r2SCAN predicts that an O atom (bonded to 3 In and 1 Zn; 3.34 Å from the defect) at interstitial H (charge -1; as a hydroxyl; nearest metals Ga at 2.4 Å, Ga at 2.4 Å, In at 2.6 Å, In at 2.7 Å and In at 2.9 Å) in amorphous InGaZnO<sub>4</sub> quenched at 3 K/ps (remark: not checked against measurements; a learned potential made the glass; metals trap two of the electrons, and in HSE06 such forms are almost never as stable as charge +1; without the cell's charged background, about 0.2 eV higher per unit of positive charge; with the core hole its sign may differ) has an initial-state O 1s core-level binding energy shift relative to the O average in the defect-free film of 0.38 eV and an initial-state contribution to the O 1s binding energy shift, referenced to the same atom with no defect present of -0.07 eV.